First-principles data

PBEsol on HSE06 geometries gives an O vacancy with added 2 H (charge +4; 0.3 Å into the amorphous In3GaZn2O8 from the interface; nearest its centre are O at 1.1 Å, Zn at 1.3 Å and H at 2.4 Å) in a stack of all-amorphous HfO2-on-In3GaZn2O8 stack (remark: atoms' shifts narrowly missed their lab check; one small model of the interface; includes a wider rearrangement of the stack; the passivant doesn't stay bonded at the defect) a change in initial-state Hf 4f binding energy caused by the defect at one atom 5.1 Å from its centre of 0.74 eV.

RPBE on rescaled r2SCAN geometries gives decohesion at a (111) layer of interstitial boron atoms in cobalt disilicide (CoSi2) (space group Fm-3m) (CaF2-type structure, B areal density 2.05 nm⁻² or 1 per 4 in-plane primitive cells, neutral supercell, cut between layers spaced 1.53 Å, Si outermost on both faces) (remark: not checked against measurements) a change in the work of rigid separation from the pure host value, per boron atom of -0.68 eV, a σ_max of the rigid traction–separation curve (estimated at the r²SCAN peak position) of 23.1 GPa and a relative change in cohesive strength vs. the pure crystal (estimated at the r2SCAN peak-stress separation) of -8.1 %.